Calculated properties

* a free-standing (110) film of 3 cation layers cut from polar orthorhombic (Pca21) Hf0.5Zr0.5O2, polar axis c, Hf and Zr in alternate planes, bare: r2SCAN+rVV10 (remark: not checked against measurements; it may have no barrier to the lower form; only metastable; the k-mesh can miss a band edge) electron affinity (from the bulk band edge, face with the higher vacuum level) 1.31 eV, electron affinity (from the bulk band edge, face with the lower vacuum level) 1.28 eV
* m-ZrO2 (001) slab in vacuum (P21/c, 6 cation layers), with 2 × (O replaced by NH) on each face per 27 Å² cell: r2SCAN+rVV10 (remark: not checked against measurements; sensitive to the arrangement of H; the k-mesh can miss a band edge) electron affinity (from the bulk band edge, mean of both faces) 1.75 eV